We ran r2SCAN+D4 on MoPo2 (P63/mmc, hexagonal) and found that its density ρ is 10.11 g/cm3 and its energy relative to the most stable decomposition products is 68 meV per atom.

When Li2UO4 (C2/m) (ion: Li, by: vacancy) is calculated with the learned potential PET-OMat (on structures that it relaxed and DFT didn't), the activation energy for Li vacancy hopping (machine-learned force field) is 0.47 eV and the 3D percolation barrier for lithium vacancy hopping, computed with a machine-learning force field (MLFF) is 0.88 eV.

When Mg4SrS5 (R-3m, rhombohedral) is calculated with DD-r2SCANH with spin-orbit coupling, the offset of the lowest direct gap above the band gap computed with DD-r²SCANH is 0.68 eV.

We ran r2SCAN meta-GGA on ScAl (Cmcm) and found that its max. atomic moment is 0.23 Bohr magnetons, its volume magnetization μ0M is 0.13 T, its absolute value of the spin polarization at EF is 23 % and its energy of the lowest non-ferromagnetic order relative to the ferromagnetic state is 1 meV per magnetic atom.

When AgCaSeF (P4/nmm, tetragonal) is calculated with r2SCAN meta-GGA, the volume per atom is 18 Å^3/atom.

We ran r2SCAN+rVV10 on KClO4·H2O (P1, triclinic) and found that its net magnetic moment μ is 0.0 μB per atom.

When Li5ON (R-3m, rhombohedral) is calculated with r2SCAN meta-GGA, the volume per atom is 8 Å^3/atom.

When AgMnF3 (I4/mcm) is calculated with PBE0, the DFT-PBE0 energy gap Eg is 3.21 eV.

We ran DFT (PBE) on KF3 (Im-3, cubic) and found that its volume per atom is 22 Å^3/atom.

We ran r2SCAN+rVV10 on VTmTeO6 (P-421m, tetragonal) and found that its K0 is 92 GPa.

We ran r2SCAN+rVV10 on RhTe6Cl3 (R-3c, rhombohedral) (gap: HSE06, wavelength: 589, thickness: 500) and found that its calculated Kane energy at the minimum direct band gap is 0.63 eV.

We ran r2SCANh on Ta3NiS6 (P63/mcm, hexagonal) and found that its density ρ is 7.59 g/cm3.

We ran r2SCAN+rVV10 on BaMg4GeAs2 (P4/mmm) and found that its net magnetic moment μ is 0.0 μB per atom.

When SnRu4Mn2V (P4/mmm, tetragonal) is calculated with r2SCAN meta-GGA, the max. atomic moment is 3.90 Bohr magnetons, the volume magnetization μ0M is 0.00 T, the absolute value of the spin polarization at EF is 0.0 % and the energy of the lowest non-ferromagnetic order relative to the ferromagnetic state is -17 meV per magnetic atom.

When neptunium pentafluoride (I4/m, tetragonal) is calculated with r2SCAN meta-GGA, the density ρ is 5.77 g/cm3, the energy relative to the most stable decomposition products is 9 meV per atom and the E_coh per atom is 5.04 eV/atom.

We ran r2SCAN+rVV10 on Ag3I2Br (I4/mmm, tetragonal) and found that its density ρ is 6.85 g/cm3, its energy relative to the most stable decomposition products is 13 meV per atom and its E_coh per atom is 2.63 eV/atom.